Computed values

* LaMnPtGe2 (I-4m2, #119), (001)-plane biaxial strain: -3%: PBEsol density of states within about 0.4 eV of the Fermi energy 0.749 states/eV per atom, largest local magnetic moment (spin contribution) 3.107 Bohr magnetons, elastic strain energy 18.13 meV atom⁻¹, average in-plane normal stress (+ tensile, − compressive) -4.907 GPa